DFT results

* In2GaAlP4 [Cm]: DFT (PBE) mean distance d_avg of the 4 nearest atoms from the P site 2.483 angstrom
* PtS2, sheet: DFT (PBE) (remark: without LO-TO splitting) ω_max(Γ) 325 cm⁻¹